Calculations on Ba2Pd6AgB (space group R-3m) with r2SCAN meta-GGA yield a V_zz(Ba) of -0.23 ×10²¹ V/m², an EFG asymmetry parameter η at the Ba site of 0.00, a magnitude of the Ba quadrupole coupling constant of 1.32 MHz, a highest NQR transition frequency for Ba of 0.659 MHz, a V_zz(Pd) of -7.07 ×10²¹ V/m² and an EFG asymmetry parameter η at the Pd site of 0.38.

Calculations on AcCuOS (space group P4/nmm) with r2SCAN meta-GGA yield a K/G of 2.13, a longitudinal elastic wave velocity (v_l) of 4.22 km s⁻¹, a transverse sound velocity of 2.27 km s⁻¹, a Debye sound velocity v_D of 2.53 km s⁻¹, a Debye temp. of 287 K and a lower limit of lattice thermal conductivity of 0.71 W/m-K.